{"compound": "Hf₂WSi₃C₆", "space_group": "P3m1, No. 156", "method": "HSE06", "calculated band gap [eV]": 0.00}
{"compound": "KBaP", "space_group": "F4̄3m, No. 216", "system": "under biaxial strain of +2.4% in the (110) plane, other dimensions fixed", "method": "LDA", "calculated band gap [eV]": 1.02}
{"compound": "NiCu₅Sn₂", "space_group": "Pmm2, No. 25", "system": "in the AgCu₅Sn₂ lattice", "method": "LDA", "calculated band gap [eV]": 0.00}
{"compound": "MgHg6S7", "space_group": "R3m", "method": "HSE06", "calculated band gap [eV]": 0.73}